When the reaction O-H* + SiHCl3 → O-SiHCl2* + HCl on model SiOCH: methylated a-SiO₂, 2.8 Si-CH₃ nm⁻², 1.4 OH nm⁻² (1.45 nm² slab cell, gas phase at 10 Pa) is calculated with transition-state theory on optB88-vdW//r2SCAN+rVV10 (remark: r2SCAN+rVV10 missed its lab check on sticking probabilities; a higher saddle may lie on the way; one patch of a glass that a learned potential made; the slab may have a lower form), the Arrhenius activation energy of the reaction from the adsorbed state at 250 °C is 0.92 eV, the log10 of the rate constant from the adsorbed state in s⁻¹ at 250 °C is 2.4, the log10(k_−1/s⁻¹) for the reverse step at 250 °C is -0.4 and the log10 of the reaction probability at 250 °C is -8.4.
We ran HISS + transition-state theory with r2SCAN prefactors on a-InGaZnO₄ with interstitial H (independent structural model 8 with 168 atoms) (remark: a learned potential made the glass; the activation energy is too high, to judge by measurements; corrected for the glass's own relaxation) and found that its log10 diffusion coefficient (cm²/s) of the defect with charge +1 at T = 100 °C is -20.8, its log10 diffusion coefficient (cm²/s) of the defect with charge +1 at T = 200 °C is -16.7, its log10 diffusion coefficient (cm²/s) of the defect with charge +1 at T = 300 °C is -14.1 and its log10 diffusion coefficient (cm²/s) of the defect with charge +1 at T = 400 °C is -12.3.
When the reaction Mg* + 2 Cl* + 2 THF(g) → Mg vacancy + MgCl2(THF)2(g) at a top Mg atom (originally bonded to 5 Cl) on MgCl₂ (101̄4) (1.56 nm² slab cell) is calculated with RPBE//r2SCAN+rVV10 (remark: not checked against measurements), the energy change of the overall reaction per etched atom is 0.41 eV.
When an In atom (neighbours O at 2.10, 2.16, 2.16, 2.16, 2.27 and 2.28 Å; nearest metal Ga at 3.26 Å; 5.2 Å from the defect) at an O vacancy (charge +1; the missing O was bonded to 1 In and 2 Ga; nearest metals Ga at 1.7 Å, In at 2.0 Å, Ga at 2.4 Å, Zn at 2.7 Å and Ga at 3.6 Å) in amorphous multicomponent oxide with In, Ga and Zn cations in a mole ratio of 1:2:1 is calculated with HSE06 on r2SCAN geometries (remark: a learned potential made the glass; this form is never the stable one in HSE06), the l = 0 component of the spin population in the atom's PAW augmentation sphere is 0.002 electrons, the p component of the local spin magnetization in the PAW sphere is 0.002 electrons and the net spin of d character in the atom's projector augmented-wave sphere is 0.001 electrons.